## triclinic CsLiGa₂S₂Cl₄ (space group #1), (100) facet
r2SCAN meta-GGA results
surface formation energy: 0.13 J m⁻²

## rhombohedral Hf₂B₂C (space group #166), (011̄8) facet
r2SCAN meta-GGA results
surface formation energy: 2.91 J m⁻²

## tetragonal Cu₁₄ZnSi₄ (copper zinc silicide) (space group #122), (110) facet
r2SCAN meta-GGA results
surface formation energy: 1.53 J m⁻²

## rhombohedral ZnNi(BO₃)₂ (space group #148), (21̄1̄6) facet, no spin
r²SCAN+U results
surface formation energy: 1.32 J m⁻²

## SbTe4 (space group R-3m), (01-15) surface
r²SCAN+rVV10 results
surface formation energy: 0.26 J m⁻²

## trigonal NaSrCu₂Sb₂ (sodium strontium copper antimonide) (space group #164), (101̄2) facet
r²SCAN+rVV10 results
remark: perhaps lowered by a distortion
surface formation energy: 0.62 J m⁻²

## tetragonal Mg₂Nb₂Ag₅In intermetallic (space group #99), (001) facet
DFT (PBEsol) results
surface formation energy: 1.05 J m⁻²

## orthorhombic BeSiN₂ (beryllium silicon nitride) (space group #29), (100) facet
r²SCAN+rVV10 results
surface formation energy: 3.22 J m⁻²

## tetragonal Tl₄CaTe₃ (thallium calcium telluride) (space group #140), (100) facet
r²SCAN+rVV10 results
surface formation energy: 0.41 J m⁻²

## monoclinic LaFeGe₂O₇ (space group #14), (101̄) facet
r²SCAN+U results
surface formation energy: 1.02 J m⁻²

## orthorhombic HfTaZnGa₄Ge (space group #25), (011) facet
r2SCAN meta-GGA results
surface formation energy: 1.51 J m⁻²

## rhombohedral RbPbAt₃ (space group #161), (022̄1) facet
r²SCAN+rVV10 results
surface formation energy: 0.20 J m⁻²

## W2ReC3 (space group P-6m2), (21-30) surface
r2SCAN meta-GGA results
surface formation energy: 3.79 J m⁻²

## Cs2Hf6O13 (space group C2/m), (010) surface
r2SCAN meta-GGA results
surface formation energy: 0.91 J m⁻²

## rhombohedral Ti₂PTe₂ (space group #166), (0001) facet
r²SCAN+rVV10 results
surface formation energy: 0.19 J m⁻²

## TiFeRuSi (space group P4/nmm), (113) surface, no spin
r2SCAN meta-GGA results
surface formation energy: 3.02 J m⁻²